Computed values

RPBE gives O at the Σ5 (310)[001] symmetric tilt grain boundary in fcc Cu (1.24 solute atoms per nm²) (remark: the same calculation in r2SCAN missed its lab check) a segregation energy at the most stable site, relative to the most stable site in bulk Cu (negative = bound) of -0.88 eV.